Calculated properties

According to r²SCAN, BaPdZnGa (Cm) has a N(E) within ~0.4 eV of E_F of 0.568 states/eV per atom.
According to r2SCAN+rVV10, TiVN2 (C2/m) (remark: doubtful: a missing or small moment may come from starting with too little spin, or none) has a N(E) within ~0.4 eV of E_F of 0.558 states/eV per atom.
According to DFT-LDA, TaSn2 (I4/mcm) has a N(E) within ~0.4 eV of E_F of 0.581 states/eV per atom.
At the r²SCAN level, monoclinic PbSn3Ge2Si2 (C2, no. 5) shows a N(E) within ~0.4 eV of E_F of 0.072 states/eV per atom and an alloy formation enthalpy from the I212121 parent compounds Sn2GeSi and Pb2GeSi of 1.783 meV per atom.
At the optPBE-vdW level, tetragonal InTiSc2N (P4/mmm, no. 123) shows a N(E) within ~0.4 eV of E_F of 0.729 states/eV per atom.
At the DFT-LDA level, orthorhombic ordered Zr0.5Ti3.5CN (Imm2, no. 44) shows a N(E) within ~0.4 eV of E_F of 0.640 states/eV per atom.
At the GGA-PBEsol level, rhombohedral Ga7P3N3Sb (R3m, no. 160) shows a N(E) within ~0.4 eV of E_F of 0.141 states/eV per atom.
According to GGA-PBEsol, orthorhombic ordered Zr2As0.5P0.5 (Imma, no. 74) has a N(E) within ~0.4 eV of E_F of 0.589 states/eV per atom, a modulus of rigidity (Hill average) of 60.74 GPa, a VRH-averaged elastic modulus E of 159.2 GPa, a highest zone-center phonon frequency of the computed cell of 319.0 cm-1, an alloy formation enthalpy from the P4/nmm parent compounds Zr2As and Zr2P of 6.784 meV per atom and a Poisson's ratio from the Hill-averaged bulk and shear moduli of 0.311.